Simulation summary

v2-sregTM run on Ti2AgAl3(010) surface (Cmmm), thickness t = 6.2 Å finished: work function = 4.28 eV
DFT-r2SCAN run on tetragonal PbTiO3 (P4mm) finished: calculated widest gap near the Fermi level = 2.148 eV, calculated gap between filled and empty levels = 2.148 eV
DFT (LDA) run on Sc5NCl8 (C2/m), neutral Sc vacancy (12-fold site), 28-atom cell, from the pure elements (remark: doubtful: it includes the strain energy of another functional's geometry) finished: formation energy = 2.94 eV
rev-vdW-DF2 run on Y2PtIn, (110)-cut slab, thickness ≈ 10 Å, indices referred to the ordered cell finished: calculated band gap = 0.00 eV